Calculated properties

## HCHO* → CH2* + O* on Ru(0001) at a DMBD precoverage of 1.3 nm⁻², 1.59 nm² cell, dmbd: 2,3-dimethylbutadiene
RPBE//rev-vdW-DF2 results
activation energy from the adsorbed reactant: 0.87 eV
E_a,rev (from separately adsorbed products): 1.97 eV

## bare β-Si3N4(0001), Cl atom (bonded to Si, and to Si of the surface; Cl-Si 2.22 Å, Cl-surface Si 2.25 Å; one of 2 alike) of intact adsorbed SiHCl3, coverage 0.67 per nm²
PBEsol ΔSCF on r2SCAN+rVV10 geometries results
remark: its lab check passed, but had no case like this; the surface is metastable, as it has a lower form; at best metastable, as a reacted form is lower
E_B(Cl 2p3/2) (adsorbate-free surface E_vac = 0, calibrated to one experimental line): 206.53 eV

## SiHMe3 adsorbed on Si0.5Ge0.5(100), with OH on each dimer's Si and H on its Ge, on alternate sides of the row, coverage 0.82 per nm², reacted: split into SiC3H10O (with OH from the surface, unbound) and H (on Si), 1 Si-H bond opened
rev-vdW-DF2//r2SCAN+rVV10 results
remark: not checked against measurements; one random arrangement of the alloy; other products may be lower
reactive chemisorption energy, gas-phase reference (negative = exothermic): -0.72 eV

## wurtzite GaN [P63mc], Cd on Ga's site next to interstitial Ga, charge +1, spin 1/2, about Cs symmetry, nucleus: N with 4 Ga at 1.93 to 1.99 Å, 1.93 Å from the atom with the most spin
r2SCAN on HSE06 geometries results
remark: this charge is never the stable one; in a test radical the isotropic part was over 25% off the all-electron value
isotropic ¹⁴N hfcc: 29.3 MHz
¹⁴N anisotropic hyperfine constant b (A∥ = a + 2b): 4.14 MHz

## amorphous In-Ga-Zn oxide (In:Ga:Zn = 3:1:1), O atom (bonded to 3 In and 1 Ga; 3.29 Å from the defect) at an O vacancy (charge +2; the missing O was bonded to 2 In and 1 Ga; nearest metals Ga at 2.1 Å, In at 2.2 Å, In at 2.3 Å, In at 3.2 Å and Zn at 3.3 Å)
r2SCAN meta-GGA results
remark: such values missed their lab check; a learned potential made the glass; includes a lasting rearrangement of the glass
¹⁷O NMR quadrupolar coupling parameter C_Q: 2.80 MHz
electric field gradient asymmetry parameter: 0.59

## cubic molybdenum [Im-3m], lanthanum diffusing by the vacancy mechanism, on Mo's site, paired with a vacancy of Mo
r2SCAN meta-GGA results
remark: not checked against measurements
migration barrier in all three dimensions: 2.47 eV
highest transition-state energy among the impurity hops, referenced to the ground-state impurity–vacancy complex: 2.47 eV
impurity–vacancy binding energy (positive if attractive): 1.55 eV

## B diffusion along the coincidence interface of Cu(111) with Ti-terminated TiN(111), matched at 4:3 surface cells, rotated by 30°, TiN strained by -2.4% and -2.4%
RPBE results
remark: the same calculation in r2SCAN missed its lab check; an idealized interface
energy barrier for interstitial boron migration parallel to [-101]: 0.63 eV
energy barrier for interstitial boron migration parallel to [1-21]: 0.63 eV

## gaseous AlH(NEt2), name: (diethylamido)hydridoaluminium
G0W0@ωB97X-D3(BJ)//ωB97X-D3(BJ) results
remark: not checked against measurements
vertical ionization energy from occupied level 13 (counted from the HOMO, degenerate levels as one): 16.0 eV
vertical ionization energy from occupied level 14 (counted from the HOMO, degenerate levels as one): 19.2 eV
vertical ionization energy from occupied level 15 (counted from the HOMO, degenerate levels as one): 20.6 eV
vertical ionization energy from occupied level 16 (counted from the HOMO, degenerate levels as one): 22.9 eV
vertical ionization energy from occupied level 17 (counted from the HOMO, degenerate levels as one): 24.4 eV
vertical ionization energy from occupied level 18 (counted from the HOMO, degenerate levels as one): 27.4 eV

## amorphous oxide with a metal composition of In:Ga:Zn = 1:4:1, O atom (bonded to 2 Ga and 1 Zn; 2.66 Å from the defect) at an O vacancy (charge 0; the missing O was bonded to 2 Ga and 1 Zn; nearest metals Ga at 1.6 Å, Zn at 1.7 Å, Ga at 2.2 Å, Ga at 2.6 Å and In at 3.3 Å)
HSE06 on r2SCAN geometries results
remark: such values missed their lab check; a learned potential made the glass
¹⁷O NMR quadrupolar coupling parameter C_Q: 5.79 MHz

## Ge(100)-(2×1) with every dimer capped by one OH and one H, the OH groups aligned on one side of the row, N atom (in N2, which has no bond to the surface; bonded to N; accepting an H bond from O; one of 2 alike) of reacted N2O (split into N2 (with no bond to the surface) and O (on Ge)), coverage 0.78 per nm²
r2SCAN ΔSCF on r2SCAN+rVV10 geometries results
remark: other products may be lower; less sure, as electrons probably drifted into a level that the hole pulls down; a charge-transfer final state, so the main line may lie higher
E_B(N 1s) (adsorbate-free surface E_vac = 0, calibrated to one experimental line): 406.15 eV

## orthorhombic dinickel silicide [Pnma], interstitial niobium atom (Nb_i)
PBEsol on r2SCAN geometries results
remark: not checked against measurements; the whole cell distorts, so it may depend on the cell's size; it pushes an atom of Ni off its site
dissolution energy of Nb, referenced to bulk Nb: 3.88 eV

## periclase (magnesium monoxide), lithium–lithium complex (LiMg–LiMg), charge 0, spin 1, about D2h symmetry
HSE06 hybrid DFT results
remark: HSE06, which gave the structure, may spread the hole too far
summed spin population Σρ(Li): 0.00 electrons
summed spin population Σρ(Mg): -0.03 electrons
summed spin population Σρ(O): 2.03 electrons